r²SCAN gives Bi₂O₃ in P1, No. 1 a hole mass (at 3° from [1−11]) of 2.4 m_e, a hole mass (at 12° from [11−1]) of 5.9 m_e and a hole mass (at 14° from [1−1−1]) of 11 m_e. r²SCAN+rVV10 predicts that KLiPbO₂ in C2/m, No. 12 has a hole mass (at 19° from the normal to the ab plane) of 1.3 m_e, a hole mass (along b) of 3.2 m_e and a hole mass (at 19° from a) of 9.0 m_e. r²SCAN gives CaNb2O4 in Pbcm a hole mass (along a) of 0.61 m_e, a hole mass (along c) of 0.64 m_e and a hole mass (along b) of 0.98 m_e. r²SCAN gives BiCrO₄F in C2/m, No. 12 a hole mass (at 7° from [101]) of 1.2 m_e, a hole mass (at 12° from [10−1]) of 4.3 m_e and a hole mass (along b) of 8.0 m_e.